formula & symmetry & case & functional & average nuclear shielding constant of fluorine-19 [ppm] & spread in fluorine-19 nuclear shielding constants among sites [ppm] \\
\hline
BaXeF$_8$ & P422 & element: F & r²SCAN-L & -65 & 0 \\
Ba$_2$PdF$_6$ & Cmce & - & r²SCAN-L & 406 & 396 \\
barium hexafluoronickelate(IV) & R$\bar{3}$m & element: F & r²SCAN-L & 357 & 0 \\